First-principles data

W(110) (clean surface), reaction WCl5 → WCl4* + Cl* at a full inhibitor layer of aniline (bound by aniline → C6H6N* + ½ H2; 2.7 per nm²), less one molecule per cell,, surface cell area 1.48 nm², p = 10 Pa / transition-state theory on optB88-vdW//r²SCAN+rVV10 (remark: not checked against measurements; an upper limit; with estimated vibrations) / base-10 logarithm of the reactive sticking coefficient, 400 °C: 0.0
a-Al2O3 (7.2 OH/nm²), reaction [C6H5FN]* + MoCl5 → Cl* + [C6H5FN]MoCl4 at a full inhibitor layer of FC6H4NH2 (bound by FC6H4NH2 + OH* → C6H5NF* + H2O; 3.6 per nm²), surface cell area 1.11 nm², p = 10 Pa / transition-state theory on optB88-vdW//r²SCAN+rVV10 (remark: not checked against measurements; from a constrained structure, not a true saddle; one patch of a glass that a learned potential made; the constraint may raise the top; the slab has a lower form; with estimated vibrations) / base-10 logarithm of the reactive sticking coefficient, 400 °C: -11.0
a-HfO2 (6.7 OH/nm²), reaction C4H7O2* + H2O → nPrCOOH + OH* at a full inhibitor layer of butanoic acid (bound by nPrCOOH + OH* → C4H7O2* + H2O; 5.0 per nm²), surface cell area 1.19 nm², p = 10 Pa / transition-state theory on rev-vdW-DF2//r²SCAN+rVV10 (remark: r2SCAN+rVV10 missed its lab check on layers' densities and losses; one patch of a glass that a learned potential made; the products lie above the transition state; the saddle covers only an earlier part of the step; the saddle may be that of another motion; the top comes before the co-reactant splits; with estimated vibrations) / base-10 logarithm of the reactive sticking coefficient, 250 °C: -8.3
clean (100)-oriented TiN surface, reaction Y(MeCp)3 → C18H20Y* + H* (by C-H scission, on the surface's metal atoms; Y(MeCp)3 = tris(methylcyclopentadienyl)yttrium) at a full inhibitor layer of aniline (bound by aniline → C6H6N* + ½ H2; 4.5 per nm²), less one molecule per cell,, surface cell area 1.78 nm², p = 10 Pa / transition-state theory on r²SCAN+rVV10 (remark: not checked against measurements; a higher saddle may lie on the way; no saddle was found; the products lie above the transition state; with estimated vibrations) / base-10 logarithm of the reactive sticking coefficient, 250 °C: -12.4
amorphous RuO2 film on Ru(0001) bearing 3.8 OH/nm² (model of the native oxide on Ru), reaction [C6H6N]* + MoCl5 → Cl* + [C6H6N]MoCl4 at a full inhibitor layer of aniline (bound by aniline + OH* → C6H6N* + H2O; 3.8 per nm²), surface cell area 1.57 nm², p = 10 Pa / transition-state theory on optB88-vdW//r²SCAN+rVV10 (remark: not checked against measurements; a structure isn't fully relaxed; from a constrained structure, not a true saddle; its electronic state is in doubt; one patch of a glass that a learned potential made; with estimated vibrations) / base-10 logarithm of the reactive sticking coefficient, 400 °C: -7.1
Ru(0001), with a quarter layer of O in hcp hollows (2×2), reaction MoO2Cl2 → MoO2Cl* + Cl* at a full inhibitor layer of (dimethylamino)trimethylsilane (bound by SiMe3(NMe2) → SiC3H9* + C2H6N*; 1.1 per nm²), less one molecule per cell,, 1.76 nm² cell, gas at 10 Pa / transition-state theory on r²SCAN+rVV10 (remark: not checked against measurements; an upper limit; with estimated vibrations) / base-10 logarithm of the reactive sticking coefficient, 400 °C: 0.0
bare C54-phase TiSi2(001), reaction MoO2Cl2 → MoO2Cl* + Cl* at a full inhibitor layer of bis(dimethylamino)dimethylsilane (bound by SiMe2(NMe2)2 → SiC4H12N* + C2H6N*; 1.3 per nm²), surface cell area 1.57 nm², p = 10 Pa / transition-state theory on optB88-vdW//r²SCAN+rVV10 (remark: not checked against measurements; an upper limit; the slab has a lower form; with estimated vibrations) / base-10 logarithm of the reactive sticking coefficient, 400 °C: 0.0
a-SiO2 (4.1 OH/nm²), reaction [C8H17O3P]H* + MoCl5 → [C8H17O3P]MoCl4* + HCl at a full inhibitor layer of octylphosphonic acid (bound by OctPO3H2 + OH* → PC8H18O3* + H2O; 4.1 per nm²), surface cell area 1.45 nm², p = 10 Pa / transition-state theory on HSE06-D3(BJ)//r²SCAN+rVV10 (remark: not checked against measurements; a higher saddle may lie on the way; no saddle was found; one patch of a glass that a learned potential made; the products lie above the transition state; the slab has a lower form; with estimated vibrations) / base-10 logarithm of the reactive sticking coefficient, 400 °C: -11.0
Mo(110) (clean surface), reaction MoCl5 → MoCl4* + Cl* at a full inhibitor layer of FC6H4NH2 (bound by FC6H4NH2 → C6H5NF* + ½ H2; 2.6 per nm²), surface cell area 1.54 nm², p = 10 Pa / transition-state theory on optB88-vdW//r²SCAN+rVV10 (remark: not checked against measurements; from a constrained structure, not a true saddle; the inhibitors move aside, over an unknown barrier; with estimated vibrations) / base-10 logarithm of the reactive sticking coefficient, 400 °C: -0.1